Computed values

compound  case  method  remark  result
CN adsorbed on the Ru(0001) surface precovered with 7.9 × 10^14 CH/cm²  1.02 nm² cell  rev-vdW-DF2  the layer has a lower arrangement that the search missed  net QTAIM charge on the adsorbate -0.71 e; Δφ on adsorption 0.17 eV; wavenumber of the stiffest harmonic adsorbate mode 1678 cm-1
MoHCp(CO)2 adsorbed on Mo(110)  -  rev-vdW-DF2  some starts fell apart, so it may be short-lived  net QTAIM charge on the adsorbate -2.16 e; work function change upon adsorption at one adsorbate per 1.75 nm² -0.52 eV; wavenumber of the stiffest harmonic adsorbate mode 3160 cm-1
C₂F₄ adsorbed on silanol-terminated α-cristobalite SiO₂(101), 4.9 single (non-geminal) silanols per nm²  coverage 0.61 per nm², intact  r2SCAN+rVV10  at best metastable, as a reacted form is lower in r2SCAN+rVV10  net atoms-in-molecules (Bader) charge on the adsorbate -0.02 e; vacuum level shift ΔE_vac due to adsorption -0.08 eV